{"compound": "LuV2O6", "space_group": "P-1", "method": "r2SCAN+U", "net moment [μB per atom]": 0.0}
{"compound": "CaU2O2Cl10", "space_group": "P-1", "method": "r2SCAN+rVV10", "bulk modulus [GPa]": 13}
{"compound": "LiPb3SiSe4I3", "space_group": "P63", "system": "Se-site As (As_Se)", "method": "the study of a defect (r2SCAN, along one configuration coordinate)", "defect's Huang-Rhys factor": 20.3}
{"compound": "Y3Ni2RhAs3", "space_group": "Cmcm", "system": "(001) surface, no spin", "method": "r2SCAN meta-GGA", "surface energy [J/m²]": 1.6}